At the GFN1-xTB (tight binding) level, W4S5Se3 (Cm) (Cm ordering, 40% unlike pairs) shows an average volume per atom of 17.6 Å^3/atom.
At the HSEsol level, a 2D slab of SnGeSe4 (+1.2% in-plane biaxial strain) shows a computed bandgap of 0.91 eV.
At the DFT-PBE level, MgZnTe2 (R3m) shows an average volume per atom of 32.9 Å^3/atom.
According to DFT-PBE, Cs2NaBiI6 (Fm-3m) (+1.5% biaxial strain in the (111) plane) (remark: doubtful) has a directionally averaged hole effective mass (harmonic mean) of 1.083 m₀.
According to MACE-MPA-0 (machine-learned potential), Ba2ZrPbO6 (P4/mmm) has an average volume per atom of 15.9 Å^3/atom.
According to mBJ, ScAlN2 (C2/m) has a computed lowest direct bandgap of 2.261 eV.
According to DFT-PBEsol, LiCd5O3F5 (R3m) (remark: doubtful) has a directionally averaged hole effective mass (harmonic mean) of 1.756 m₀.
At the DFT (LDA) level, Fe7Ni (C2/m) (biaxial ε∥ = +1%, (001) plane) shows an average volume per atom of 10.5 Å^3/atom.
At the EAM (force field) level, Mo6CoCu (Pm-3) shows a compression modulus of 200 GPa.
According to DFT (LDA), SnSiGe2 (P2) has a DOS near EF (about ±0.2 eV) of 0.401 states/eV per atom and an average Fermi velocity of 10.46 10⁵ m/s.
At the PBE+D3(BJ) level, Rb6BiAs (P4/mmm) (at 6 GPa) shows an average volume per atom of 31.1 Å^3/atom.
At the DFT-r2SCAN level, CdIn2S4 (Ama2) shows an E_f of -0.75 eV per atom.
According to DFT-PBE, Sr2Ag2SiGe (Pmm2) has a DOS near EF (about ±0.2 eV) of 0.374 states/eV per atom.
According to PET-OMat-S+D3(BJ) (machine-learned potential), Ge3Hf3N8 (Pm) has an average volume per atom of 14.3 Å^3/atom.
At the HSE06@PBE level, SnSiO4 (Cmmm) (biaxial ε∥ = -2%, (001) plane) shows a computed lowest direct bandgap of 4.400 eV.
At the MACE-MPA-0 (machine-learned potential) level, Sn5Ge3Pb4 (P3m1) shows a compression modulus of 33 GPa.